Simulation summary

HfF4 adsorbed on bare monoclinic WO3(001) (coverage 0.92 per nm², intact) was studied in HSE06-D3//r2SCAN+rVV10 (remark: not checked against measurements; partly dissociated, with a bond stretched by over 18%), where its adsorption energy (negative if bound) equals -1.10 eV.

AlCl3 adsorbed on a free monolayer of MoSe2 (coverage 0.66 per nm², intact) was studied in r2SCAN+rVV10 (remark: not checked against measurements; counts from the monomer, though the vapour can be largely dimers), where its adsorption energy (negative if bound) equals -0.78 eV.

Within r2SCAN on r2SCAN+rVV10 geometries, a Sn atom (in C6H20HfN3O3Sn; bonded to 3 O and N, and to 2 O of the surface) of the adsorbed product of the step Sn-O-H* + Hf(NMe2)4 → Sn-O-Hf(NMe2)3* + HNMe2 (earlier: SnCl4 binds at O-H and loses Cl as HCl, then H2O replaces the grafted group's Cl with OH, releasing HCl (three times)) on SiO$_{2}$(101) (α-cristobalite, single SiOH: 4.9 nm⁻²) (coverage 0.61 per nm²) (remark: the product may have lower forms) is found to have a Bader charge of Sn (ground state) of 2.49 e.

the aqueous conversion of [RuO2(OH)(H2O)2]⁺ (trigonal bipyramidal, singlet) to [RuO2(OH)(H2O)2]⁺ (trigonal bipyramidal, triplet) was studied in r2SCAN-D4/SMD//B3LYP-D4 with no outer waters (remark: not checked against measurements; a closed shell was kept, though an open one is lower), where its standard Gibbs energy change at 25 °C equals 1.0 kJ/mol.

Within scalar-relativistic r2SCAN, a pair of neutral Ba and Ta atoms in vacuum (lowest electronic state found, relative to the separate atoms) (remark: not checked against measurements) is found to have an interaction energy (0.9 Å apart) of 489.6 eV, an interaction energy (1 Å apart) of 312.0 eV and an interaction energy (1.1 Å apart) of 201.9 eV.

Within DFT-r2SCAN, a gold dopant on a titanium site in rutile TiO$_{2}$ (P4$_{2}$/mnm, No. 136) (remark: the spin is unsure) is found to have a unpaired electrons (charge +1) of 0.0, a unpaired electrons (charge -1) of 0.0, a unpaired electrons (charge -2) of 1, a unpaired electrons (charge -3) of 0.0 and a local moment on the Au atom (charge -2, in its PAW sphere) of 0.47 μB.

Within ωB97M-V/SMD//B3LYP-D4, the second intermediate in the aqueous cleavage of the Si-N bond of Si(NHSiH3)(OSiH3)(OH)-NHSiH3 (a cluster model of silicon oxynitride) by OH⁻ (3 further explicit waters, etchant at 1 mol/L, associative path; at this point: adduct) is found to have a Si-N Wiberg bond order (bond to the leaving group) of 0.34, an intrinsic atomic orbital charge on the central Si of 1.79 e and an intrinsic atomic orbital charge on the leaving N of -0.94 e.

the CHCHCHCHCHO/Cu(111) adsorption system was studied in RPBE//rev-vdW-DF2 (remark: the same calculation in rev-vdW-DF2 missed its lab check), where its formation energy (against CH4(g), H2O(g) and H2(g)) equals 8.75 eV.

Ir on free-standing pristine 1L h-BN under +6% biaxial strain (tensile) (where it lands) was studied in r2SCAN+rVV10 (remark: this method missed its lab check), where its distance from the sheet's mid-plane equals 1.88 Å.

gaseous CH3NCHC(CH2)OH (10 Pa in 100 Pa of N2) was studied in unimolecular rate theory on ωB97M(2)//PBE0-D3(BJ) (remark: the same calculation in ωB97M-V missed its lab check on main-group rates; faster routes may be missing), where its log10 of an upper bound on the total one-step unimolecular decomposition rate in s⁻¹ (100 °C) equals -28.7, its log10 of an upper bound on the total one-step unimolecular decomposition rate in s⁻¹ (200 °C) equals -18.6, its log10 of an upper bound on the total one-step unimolecular decomposition rate in s⁻¹ (300 °C) equals -12.0, its log10 of an upper bound on the total one-step unimolecular decomposition rate in s⁻¹ (400 °C) equals -7.4 and its temperature at which an upper bound on the total one-step unimolecular decomposition rate reaches 0.01 s⁻¹ equals 570 °C.

Within LDA on r2SCAN+rVV10 geometries, a shorted capacitor of wurtzite Al0.67Sc0.33N (0001) between Pt(111) electrodes (8 cation planes thick, ordered alloy with zigzag chains of the rarer cation, fcc Pt strained to fit the film, abrupt single-domain model, with Al in place of all the outermost cations at its top interface, at the bottom electrode) (remark: the same calculation in r2SCAN+rVV10 missed its lab check; includes any change in the interface's bonding) is found to have a change in the electron barrier on polarization switching (pointing away from the electrode minus toward it) of -0.40 eV.

Within harmonic transition-state theory on optB88-vdW//rev-vdW-DF2, the reaction HBr* → Br* + H* on N-terminated ε-TaN(10-11) (remark: the same calculation in rev-vdW-DF2 missed its lab check on barriers; the saddle is mainly another motion than the bond's breaking) is found to have a log10 of the forward rate constant in s⁻¹ (200 °C) of 11.7, a log10 of the forward rate constant in s⁻¹ (300 °C) of 11.9, a log10 of the forward rate constant in s⁻¹ (400 °C) of 12.1, a log10 of the backward rate constant in s⁻¹ (300 °C, per site at unit coverages) of -11.5 and a log10 of the reaction probability per collision from the gas (300 °C) of 0.0.

the N_O defect in amorphous InGaZnO$_{4}$ (at an O site originally bonded to Zn at 1.96 Å, In at 2.03 Å, In at 2.08 Å) was studied in HSE06 (relaxed in HSE06) (remark: a learned potential made the glass; not checked against measurements, and a related check on crystals missed; one site in one model), where its transition level below conduction band (+1/0) equals 1.42 eV, its transition level below conduction band (0/-1) equals 0.17 eV, its transition level above valence band (+1/-1) equals 1.60 eV, its transition level above valence band (+1/0) equals 0.98 eV and its transition level above valence band (0/-1) equals 2.23 eV.

a silicon vacancy (V_Si) in the vicinity of the Si(001)-Si$_{3}$N$_{4}$ interface (9.3 Å into the Si from interface 2, at a site bonded to 4 Si) was studied in TASK (remark: one site in one model; a nearby site is lower; a lower state of another sort isn't counted; the defect moves or rebonds away from this site; the same calculation in HSE06 missed its lab check), where its transition level above valence band of Si (0/-1) equals 0.54 eV and its transition level above valence band of Si (-1/-2) equals 0.74 eV.

the reaction Ni(EtCp)* + H* → Ni* + EtCpH* on Al/Ni-terminated NiAl(110) (EtCpH: 1-ethylcyclopentadiene) was studied in rev-vdW-DF2 (remark: this method puts whole depositions too far uphill), where its reaction energy (each species adsorbed separately) equals 1.66 eV.

Within LAK, I (Immm) (r2SCAN structure, axes a < b < c) (remark: without dispersion, so weakly bound layers or chains may lie too far apart; the lattice has imaginary phonons at 295 K in one or more functionals) is found to have a ballistic conductance per area (across the (111) plane) of 0.603 ×10¹⁵ S/m².

the clean RuAl(110) surface after uptake of 1.0 N atoms/nm² (1.00 nm² cell) was studied in r2SCAN+rVV10 (remark: from a provisional projection; r2SCAN+rVV10's magnetism here may be an artefact), where its mean ICOHP of the intact back bonds to Al before the modification (surface Ru bonded to 1 N of the added atoms) equals -1.95 eV and its mean ICOHP of the intact back bonds to Al after the modification (surface Ru bonded to 1 N of the added atoms) equals -1.62 eV.

Within PBEsol (partly with r2SCAN force constants) + T-matrix and Boltzmann transport, an oxygen dopant on a phosphorus site in zinc-blende InP (F$\bar{4}$3m, No. 216) (charge -1, no free-carrier scattering, 1e20 defects/cm³) (remark: the same calculation in r2SCAN missed its lab check on dopants that give free carriers; from a small supercell, whose images affect the defect strongly) is found to have a lattice thermal conductivity at 300 K (with only the defect's mass change) of 49.2 W/(m K).

Interstitial N in alpha-Al2O3 (R-3c) (charge -1, C1 symmetry, local vibrational mode: the highest of 2, mainly a stretch of O-N) was studied in DFT-r2SCAN (remark: its lab check passed, but had no case like this), where its isotope shift of the harmonic wavenumber (¹⁵N in place of ¹⁴N at the defect's N) equals -12.6 cm-1 and its isotope shift of the harmonic wavenumber (¹⁸O in place of ¹⁶O at an O 1.49 Å from the defect's N) equals -29.2 cm-1.

A cobalt dopant on a silicon site in zinc-blende SiGe (an ordered alloy, in its lowest form at each charge) was studied in DFT-HSE06 (remark: not checked against measurements), where its relaxation volume (charge 0) equals -0.1 Å³, its slope of the formation energy with tensile biaxial strain in the (001) plane (charge 0, minimum over orientations) equals -41 meV/%, its slope of the formation energy with tensile biaxial strain in the (001) plane (charge 0, maximum over orientations) equals 85 meV/%, its slope of the formation energy with tensile strain under uniaxial stress along [110] (charge 0, minimum over orientations) equals -20 meV/% and its slope of the formation energy with tensile strain under uniaxial stress along [110] (charge 0, maximum over orientations) equals 41 meV/%.

Within r2SCAN with HSE06 band edges, a rhodium dopant on a silicon site in alpha-Si$_{3}$N$_{4}$ (P31c, No. 159) (on the 6c site with 4 N neighbours at a mean 1.74 Å, in the growth that favours it most, with chemical potentials relative to the elements of -0.37 eV for Rh and -1.6 eV for Si) (remark: not checked against measurements) is found to have a formation energy with Fermi level at valence band top (charge +1) of 3.84 eV, a formation energy with Fermi level at valence band top (charge 0) of 5.66 eV, a formation energy with Fermi level at valence band top (charge -1) of 8.55 eV, a formation energy with Fermi level at valence band top (charge -2) of 12.67 eV and a formation energy with Fermi level in mid gap of 5.48 eV.

Within DFT-HSE06, extra H atom at an interstitial site in an Pt(111)/a-ZrO$_{2}$/Pt(111) sandwich (7.8 Å from the electrode's outer plane at interface 2, in the amorphous ZrO2, 9.9×10¹³ per cm²) (remark: one site in one model; includes a wider rearrangement of the stack; run without spin; only one void was searched; not checked against measurements) is found to have a formation energy at the electrode's Fermi level (against H2 molecules) of -1.45 eV.

F on O's site next to N on O's site in monoclinic HfO2 (P21/c) (in its lowest form at each charge) was studied in DFT-r2SCAN (remark: one charge would lose its carrier to a band; not checked against measurements), where its transition level above valence band (0/-1) equals 4.80 eV, its pressure coefficient of the transition level's height above the valence band (0/-1) equals 18 meV/GPa and its pressure coefficient of the transition level's depth below the conduction band (0/-1) equals -13 meV/GPa.

the aqueous conversion of [TiO(C7H3NO4)(H2O)3] (pentagonal bipyramidal, singlet, ligand bound by 2 carboxyl O and 1 ring N) to [Ti(C7H3NO4)(OH)2(H2O)] (octahedral, singlet, ligand bound by 2 carboxyl O and 1 ring N) (balanced by liquid water; ligand, in any protonation state: dipicolinate) was studied in PBE0-D3(BJ)/SMD//B3LYP-D4 with no outer waters (remark: not checked against measurements), where its standard Gibbs energy change at 25 °C equals -12.9 kJ/mol.

Within rev-vdW-DF2//r2SCAN+rVV10, the reaction Cl* + H* → HCl(g) (recombinative desorption) with one atom from each of two neighbouring top atoms that aren't dimerised (GeH-Cl and GeH-H) on otherwise H-covered 2×1 Ge(001) under an in-plane strain of +1.5% (2.64 nm² cell) (remark: not checked against measurements) is found to have a reaction energy (to the separated products) of 0.51 eV, a reaction energy (to the adsorbed products, before desorption) of 0.37 eV and a desorption energy of the gaseous product of 0.14 eV.

Within B3LYP-D4/C-PCM, SiF$_{3}$-SnH$_{3}$ (solvent: water) (before any attack on the bond shown by the dash) is found to have a Si-Sn distance (bond to the leaving group) of 2.579 Å.

TS2 of Si-N scission by HF(aq) (silicon nitride modeled as the cluster Si(NH$_{2}$)$_{2}$F-NH$_{2}$) (3 further explicit waters, etchant at 1 mol/L, associative path; at this point: Si-N breaks) was studied in B3LYP-D4/C-PCM, where its Si-N distance (bond to the leaving group) equals 3.089 Å and its magnitude of the imaginary frequency equals 75 cm-1.

Within ωB97X-D3(BJ), gaseous SiHBrI2⁺ (doublet, rearranged, cation of: bromodiiodosilane) is found to have a Hirshfeld spin population on the Br atom of 0.00 and a Hirshfeld spin population on each I atom of 0.50.

Within optB88-vdW//rev-vdW-DF2, SiHCl$_{2}$ on the silicon-terminated (021) surface of C49-phase TiSi$_{2}$ (lattice parameters a < c < b) (remark: the same calculation in rev-vdW-DF2 missed its lab check) is found to have a formation energy (against HCl(g), SiH4(g) and H2(g)) of -2.56 eV.

Within r2SCAN + spin-orbit coupling + Boltzmann transport with a constant mean free path, LiMgPdSn (F$\bar{4}$3m, No. 216) (r2SCAN structure) (remark: the same calculation in r2SCAN missed its lab check) is found to have an apparent carrier density from the size of the mean Hall coefficient at 295 K of 2.40 ×10²² cm⁻³ and a Hall mobility at 295 K per nm of mean free path of 2.14 cm²/(V s).

Within r2SCAN + a Boltzmann size-effect model, L12 ScIr$_{3}$ (Pm$\bar{3}$m, No. 221) ((111) top surface, current along [10-1], single crystal with fully diffuse surfaces) (remark: not checked against measurements; its bulk resistivity comes from a calculation that missed its lab check) is found to have a square-wire resistivity at 295 K (5 nm wide) of 34.4 μΩ cm, a square-wire resistivity at 295 K (10 nm wide) of 27.7 μΩ cm and a square-wire resistivity at 295 K (20 nm wide) of 24.4 μΩ cm.

Within r2SCAN+rVV10, (Mg, Ti)-codoped w-AlN with Mg on 16.7% and Ti on 16.7% of cation sites ((0001) film at -1% biaxial strain, one quasi-random Al32Mg8Ti8N48 cell) is found to have a mean Born effective charge of N (perpendicular to c) of -2.64 e and a mean Born effective charge of N (along c) of -2.80 e.